## CaYCo2Al4 [P21/m]
r2SCAN results
remark: the magnetic order is undecided
magnetic moment: 0.02 μB/atom

## Y4Co7Ga [No. 166]
r2SCAN results
E_f: -0.16 eV atom⁻¹

## Ni9Ir3Ge11B [No. 6]
a learned potential, on a structure that the potential relaxed and DFT didn't results
V_MLIP (MLIP-relaxed geometry, not DFT-relaxed): 13.47 Å³/atom
MLIP formation energy (MLIP-relaxed structure, no DFT relaxation): -0.281 eV atom⁻¹
MLIP energy above competing phases (MLIP-relaxed structure, no DFT relaxation): 59 meV per atom

## Sc4Sn3O12 [No. 2], carriers: electrons
HSE06 with spin-orbit coupling where it matters, at 300 K results
HSE06 electron DOS mass: 0.45 m₀

## Ag2MoO5 [No. 2]
r2SCAN+U results
ρ: 5.70 g/cm³
energy relative to the most stable decomposition products: 43 meV per atom
density of states at the Fermi energy: 0.10 per eV per atom

## Ta4Ni2Pt3 [I4/mmm]
r2SCAN results
cell volume per atom: 15.5 Å³/atom

## Ba3MnO5 [No. 140]
r2SCAN results
bulk modulus B: 79 GPa

## stannite Cu2ZnSiTe4 [No. 121], H interstitial defect (H_i)
the study of a defect (r2SCAN, against HSE06's band edges) results
defect formation energy for a midgap Fermi level, minimized over the allowed atomic chemical potentials: 1.62 eV

## magnesium dodecaboride [No. 225]
r2SCAN+rVV10 results
shear modulus G: 178 GPa
elastic modulus (E): 416 GPa

## Fe4GaAl6 [No. 107], non-spin-polarized
r2SCAN results
cell volume per atom: 12.9 Å³/atom

## NaLaZr2O6 [No. 26]
r2SCAN results
ρ: 5.45 g/cm³
energy relative to the most stable decomposition products: -3 meV per atom
cohesive energy: 6.84 eV atom⁻¹

## Sr4AsTe2Br [No. 139]
r2SCAN+rVV10 results
magnetic moment: 0.00 μB/atom